{"formula": "In3Ag2Co2Sb3", "sg": "P3m1", "case": "at 8 GPa", "xc": "r²SCAN", "electronic density of states near the Fermi level (within about 0.2 eV) [states/eV per atom]": 0.442}
{"formula": "Bi2Zn", "sg": "P-3m1, No. 164", "xc": "mBEEF", "cell volume per atom [Å³/atom]": 27.2}
{"formula": "Cu4AgRu3", "sg": "Cm, No. 8", "case": "on the lattice of Co3AgCu4", "xc": "HSE06", "electronic density of states near the Fermi level (within about 0.2 eV) [states/eV per atom]": 0.503}
{"formula": "In2AlSb3", "sg": "Imm2, No. 44", "case": "-1% uniaxial strain along [100]", "xc": "r²SCAN", "cell volume per atom [Å³/atom]": 26.6}
{"formula": "SnAg4Ba", "sg": "F-43m, No. 216", "xc": "PET-OMat-S (machine-learned potential)", "longitudinal acoustic velocity (polycrystalline average) [km/s]": 3.015, "shear sound speed (polycrystalline) [km/s]": 1.366, "elastic-constant Debye temperature TD [K]": 160.0}
{"formula": "GeH3BCl5NSi", "sg": "P2_1/m, No. 11", "xc": "r2SCAN+D3(BJ)", "⟨dNN⟩ (Ge site, 3-fold coordination) [Å]": 1.510}
{"formula": "PbSeS", "sg": "P4/mbm", "xc": "HSE06", "theoretical energy band gap [eV]": 0.38}
{"formula": "Cu4AgIr3", "sg": "Cm, No. 8", "case": "+0.5% biaxial strain in the (001) plane", "xc": "PET-OMAD-S (machine-learned potential)", "cell volume per atom [Å³/atom]": 13.3}
{"formula": "Nb2WTaSi4As4", "sg": "I4mm, No. 107", "case": "on the lattice of TaWNb2Si4P4", "xc": "GGA-PBEsol", "bulk modulus B0 [GPa]": 234}
{"formula": "As2Ge3S3Te3", "sg": "R3m, No. 160", "xc": "rVV10", "electronic density of states near the Fermi level (within about 0.4 eV) [states/eV per atom]": 0.230}
{"formula": "NiNb2TiSi4", "sg": "Pm, No. 6", "xc": "GGA-PBEsol", "theoretical energy band gap [eV]": 0.00}
{"formula": "ordered Sn1.5Si1.5N4", "sg": "C2, No. 5", "xc": "GGA-PBEsol", "cell volume per atom [Å³/atom]": 12.1}
{"formula": "Al4InBAs6", "sg": "Cm, No. 8", "xc": "LDA", "remark": "doubtful: the gap is so narrow that the bands may be inverted", "me* [mₑ]": 0.14}
{"formula": "NaIrF6", "sg": "R-3m", "xc": "SevenNet-0 (machine-learned potential)", "lowest optical phonon frequency at Γ (imaginary shown as negative) [cm^-1]": -82.60}
{"formula": "Nb3TiC3", "sg": "R3m, No. 160", "xc": "GGA-PBEsol", "enthalpy of formation [eV atom⁻¹]": -0.65}
{"formula": "MoSiO2", "sg": "P3m1, No. 156", "case": "at 4 GPa", "xc": "HSE06", "theoretical energy band gap [eV]": 0.00}
{"formula": "AlNiPdHf", "sg": "F-43m, No. 216", "xc": "LDA", "enthalpy of formation [eV atom⁻¹]": -0.72}
{"formula": "Pt5Ni7", "sg": "C222", "xc": "MACE-MPA-0 (machine-learned potential)", "bulk modulus B0 [GPa]": 219}
{"formula": "SnAlLaCa", "sg": "Amm2, No. 38", "case": "on the lattice of CaLaGaSn", "xc": "GGA-PBEsol", "shear sound speed (polycrystalline) [km/s]": 2.454, "elastic-constant Debye temperature TD [K]": 266.9}
{"formula": "Zn3P2O8", "sg": "P-1", "case": "-2.25% uniaxial strain along [010], other dimensions held", "xc": "evGW0@PBEsol", "remark": "doubtful: the pseudopotential, basis or grid may have caused an error", "theoretical energy band gap [eV]": 6.24}
{"formula": "Bi2RuO6", "sg": "C2/m, No. 12", "case": "+1.6% biaxial strain in the (100) plane", "xc": "GGA-PBEsol", "electronic density of states near the Fermi level (within about 0.4 eV) [states/eV per atom]": 0.355, "strain energy [meV atom⁻¹]": 4.700, "average of the two in-plane principal stresses (tension taken as positive) [GPa]": 3.789}
{"formula": "Mg3BN3", "sg": "P4/mmm", "case": "-0.75% biaxial strain in the (100) plane", "xc": "M11", "theoretical direct band gap [eV]": 6.362}
{"formula": "vacancy-ordered double perovskite Rb2PtCl6", "sg": "Fm-3m", "case": "+0.5% biaxial strain in the (001) plane", "xc": "GW (G0W0@HSE06)", "theoretical energy band gap [eV]": 4.81}
{"formula": "C20H17ClN2O4", "sg": "P1, No. 1", "xc": "HSE06+D3(BJ)", "remark": "doubtful", "me* [mₑ]": 5.29}
{"formula": "TiGeO4", "sg": "I-4", "case": "on the lattice of SiGeO4", "xc": "HSE06", "⟨dNN⟩ (Ti site, 4-fold coordination) [Å]": 1.794}
{"formula": "lithium orthoantimonate", "sg": "I4/mmm, No. 139", "xc": "GGA-PBEsol", "hole effective mass mh* harmonically averaged over directions [mₑ]": 1.205}
{"formula": "Nb6Mo5Co", "sg": "Immm", "xc": "r²SCAN", "enthalpy of formation [eV atom⁻¹]": -0.10}
{"formula": "SrGeF", "sg": "R-3m, No. 166", "xc": "HSEsol", "theoretical direct band gap [eV]": 1.197, "hole effective mass mh* harmonically averaged over directions [mₑ]": 0.982}
{"formula": "CoPtFe3Mn3", "sg": "P4mm, No. 99", "case": "+0.75% biaxial strain in the (001) plane", "xc": "BEEF-vdW", "remark": "doubtful", "electronic density of states near the Fermi level (within about 0.2 eV) [states/eV per atom]": 1.238, "spin polarization around the Fermi energy [%]": -11.70, "largest on-site spin moment [Bohr magnetons]": 2.245}
{"formula": "anatase titanium dioxide", "case": "+3.38% shear strain between [001] and [100]", "xc": "GGA-PBEsol", "me* [mₑ]": 0.57, "lab value": "unstrained TiO2 (anatase, I41/amd): electron mass 1 m_e (approximate)"}
{"formula": "Pt2SnS2Se4", "sg": "P3m1, No. 156", "xc": "r²SCAN", "remark": "doubtful: the average over energy may be far from the value at the Fermi level itself, and can even change the other way", "electronic density of states near the Fermi level (within about 0.2 eV) [states/eV per atom]": 0.094}
{"formula": "ordered Ga0.75Al0.25Se0.5S0.5", "sg": "P3m1, No. 156", "xc": "PBEsol+D3(BJ)", "me* [mₑ]": 0.52}